With r2SCAN+rVV10, we obtain for initially bare ZrN(100), after adsorbing 2.4 I per nm² (0.84 nm² cell) (remark: from a provisional projection) an arithmetic mean of the I-Zr ICOHP over added I atoms bonded to 2 Zr of -1.94 eV and a mean iodine–zirconium bond order (ICOBI) for added iodine bound to 2 Zr of 0.41.